Calculations on the band of the symmetric Si-H stretch of SiH3 bonded to Si (one mode per cell) at the reacting site after the step SiH4(g) → SiH3* + H* (at an adatom and the nearest rest atom (bare Si and bare Si)) on clean Si(111)-2×2 with adatoms (1.5 nm² cell) with DFT (PBEsol) (remark: the product may have lower forms) yield a harmonic wavenumber of 2119 cm-1.
Calculations on the band of the O-H stretch of hydrogen-bonded OH bonded to Si (the higher in wavenumber of 2 such; one mode per cell) at the reacting site before the step O-H* + O-SiCl3* → (O)2SiCl2* + HCl (earlier: SiCl4 binds at O-H and loses Cl as HCl) on a-SiO2 terminated by OH at an areal density of 4.1 nm⁻² (cell area 1.5 nm²) with r2SCAN+rVV10 (remark: such values missed their lab check in r2SCAN+rVV10; one small patch, and a learned potential made the glass) yield a harmonic wavenumber of 3745 cm-1 and a harmonic wavenumber with D in place of H of 2726 cm-1.